Calculated properties

compound; symmetry; system; method; result
HfSnO4; Cmmm; +1% biaxial strain in the (001) plane; DFT (LDA); "E_strained − E_unstrained 2.640 meV per atom; mean in-plane stress (negative in compression) 3.517 GPa"
TiGeO4; P21/c; -1.5% uniaxial strain along [100]; rev-vdW-DF2; "E_strained − E_unstrained 1.324 meV per atom; uniaxial stress σ (positive in tension) -2.962 GPa"
Fe5Co2; Fmmm; +2.4% biaxial strain in the (001) plane, other dimensions held; EAM (force field); "E_strained − E_unstrained 16.39 meV per atom; mean in-plane stress (negative in compression) 8.942 GPa"
InGaZnO4; R3m; -2% biaxial strain in the (0001) plane; MACE-MPA-0 (machine-learned potential); "E_strained − E_unstrained 7.772 meV per atom; mean in-plane stress (negative in compression) -5.267 GPa"